Simulation summary

formula & space group & system & theory & remark & E_f [eV] \\
\hline
perovskite BaZrS3 & Pnma & neutral S vacancy (next to 1 Zr), 40-atom cell, from the pure elements & vdW-DF-C09 & doubtful: it includes the strain energy of another functional's geometry & 3.97 \\
rhombohedral gallium carbide (Ga4C3) & R-3m, #166 & V_C^{0} defect (6-fold site), 28-atom simulation cell, C-rich chemical potentials & PBE+D3(BJ) & doubtful: it includes the strain energy of another functional's geometry & 0.15 \\
trigonal Ga2AlPAs2 & P3m1, #156 & As_Ga^{0} defect (next to 4 As), 24-atom supercell, elemental reference states & PET-OMat-S (machine-learned potential) & - & 1.89 \\
hexagonal niobium molybdenum selenide (NbMoSe4) & P-6m2, #187 & V_Se^{0} defect (next to 3 Mo), 24-atom supercell, elemental reference states & rev-vdW-DF2 & - & 3.29 \\
rhombohedral lead metagermanate & R3c, #161 & Ge_Pb^{0} defect, 30-atom supercell, elemental reference states & PBE & - & 0.70 \\
hexagonal copper indium disulfide & P63/mmc, #194 & In_i^{0} defect, 32-atom supercell, elemental reference states & WC & doubtful: it includes the strain energy of another functional's geometry & 0.05 \\
monoclinic magnesium tin oxide (MgSnO2) & Pm, #6 & Sn_i^{0} defect, 24-atom supercell, elemental reference states & PBE+D3(BJ) & - & 1.54 \\
trigonal tantalum tungsten molybdenum nitride (Ta2W2MoN5) & P3m1, #156 & V_Ta^{0} defect (site 1 of 2), 40-atom supercell, elemental reference states & PET-MAD-S 1.6 (machine-learned potential) & - & -0.46 \\